First-principles data

Ba2Ag4In3Sn in P-4m2 was studied in r2SCAN, where its imaginary part of the interband dielectric function at 3 eV equals 6.0 and its imaginary part of the interband dielectric function at 5 eV equals 5.2.

LaYMg14 in P-6m2 was studied in r2SCAN, where its imaginary part of the interband dielectric function at 3 eV equals 6.0 and its imaginary part of the interband dielectric function at 5 eV equals 2.0.

Within r2SCAN, ScMgAg2 in P4/mmm is found to have an imaginary part of the interband dielectric function at 0.5 eV of 62, an imaginary part of the interband dielectric function at 0.75 eV of 32, an imaginary part of the interband dielectric function at 1 eV of 16, an imaginary part of the interband dielectric function at 1.25 eV of 15, an imaginary part of the interband dielectric function at 1.5 eV of 12 and an imaginary part of the interband dielectric function at 2 eV of 13.

B33 HfPt in Cmcm was studied in r2SCAN, where its imaginary part of the interband dielectric function at 0.5 eV equals 48, its imaginary part of the interband dielectric function at 0.75 eV equals 48, its imaginary part of the interband dielectric function at 1 eV equals 45, its imaginary part of the interband dielectric function at 1.25 eV equals 31, its imaginary part of the interband dielectric function at 1.5 eV equals 23 and its imaginary part of the interband dielectric function at 2 eV equals 19.

Within r2SCAN, Y3Mg3PtSi2 in P-62m is found to have an imaginary part of the interband dielectric function at 3 eV of 13 and an imaginary part of the interband dielectric function at 5 eV of 7.3.

AuAl7 in Fm-3m was studied in r2SCAN, where its imaginary part of the interband dielectric function at 3 eV equals 14 and its imaginary part of the interband dielectric function at 5 eV equals 2.5.

Y4Pd3 in R-3m was studied in r2SCAN, where its imaginary part of the interband dielectric function at 0.5 eV equals 80, its imaginary part of the interband dielectric function at 0.75 eV equals 61, its imaginary part of the interband dielectric function at 1 eV equals 27, its imaginary part of the interband dielectric function at 1.25 eV equals 17, its imaginary part of the interband dielectric function at 1.5 eV equals 12 and its imaginary part of the interband dielectric function at 2 eV equals 8.7.

DyIr2Si2 in I4/mmm was studied in r2SCAN, where its imaginary part of the interband dielectric function at 0.5 eV equals 21, its imaginary part of the interband dielectric function at 0.75 eV equals 23, its imaginary part of the interband dielectric function at 1 eV equals 23, its imaginary part of the interband dielectric function at 1.25 eV equals 27, its imaginary part of the interband dielectric function at 1.5 eV equals 18 and its imaginary part of the interband dielectric function at 2 eV equals 15.

Within r2SCAN, DyOsB4 in Pbam is found to have an imaginary part of the interband dielectric function at 3 eV of 13 and an imaginary part of the interband dielectric function at 5 eV of 12.

Within r2SCAN, CaLaPt in Amm2 is found to have an imaginary part of the interband dielectric function at 3 eV of 8.1 and an imaginary part of the interband dielectric function at 5 eV of 6.6.

Pr6Mg23C in Fm-3m was studied in r2SCAN, where its imaginary part of the interband dielectric function at 0.5 eV equals 71, its imaginary part of the interband dielectric function at 0.75 eV equals 86, its imaginary part of the interband dielectric function at 1 eV equals 58, its imaginary part of the interband dielectric function at 1.25 eV equals 41, its imaginary part of the interband dielectric function at 1.5 eV equals 32 and its imaginary part of the interband dielectric function at 2 eV equals 23.

Within r2SCAN, In2AsSe in P4/mmm is found to have an imaginary part of the interband dielectric function at 3 eV of 22 and an imaginary part of the interband dielectric function at 5 eV of 7.3.

Zr5Sn in P-62m was studied in r2SCAN, where its imaginary part of the interband dielectric function at 3 eV equals 15 and its imaginary part of the interband dielectric function at 5 eV equals 9.8.

HgSnPo in P4/nmm was studied in r2SCAN+rVV10, where its imaginary part of the interband dielectric function at 0.5 eV equals 7.3, its imaginary part of the interband dielectric function at 0.75 eV equals 23, its imaginary part of the interband dielectric function at 1 eV equals 55, its imaginary part of the interband dielectric function at 1.25 eV equals 84, its imaginary part of the interband dielectric function at 1.5 eV equals 44 and its imaginary part of the interband dielectric function at 2 eV equals 31.

Fe4Co2GeSi in P-4m2 was studied in r2SCAN, where its imaginary part of the interband dielectric function at 3 eV equals 14 and its imaginary part of the interband dielectric function at 5 eV equals 6.5.

Zr3CuAl3Ge2 in P-62m was studied in r2SCAN, where its imaginary part of the interband dielectric function at 3 eV equals 18 and its imaginary part of the interband dielectric function at 5 eV equals 11.